Simulation summary

According to r²SCAN+rVV10, the band of the bend of NH bonded to C and Hf (mixed with the rock of CH3 bonded to N; the higher in wavenumber of 2 such; one mode per cell) at the reacting site after the step O-HfCl3* + MeNH2 → O-HfCl2(NHMe)* + HCl (earlier: HfCl4 binds at O-H and loses Cl as HCl) on α-cristobalite SiO2(101) with 4.9 single silanols per nm² (1.6 nm² cell) (remark: not checked against measurements; the product may have lower forms) has an IR intensity per cell with the field normal to the surface of 0.3 km/mol.